Simulation summary

Se4SnZr (space group P2/m, monoclinic) was studied in LDA (remark: doubtful: it includes the strain energy of another functional's geometry), where its ΔEf equals -0.77 eV atom⁻¹.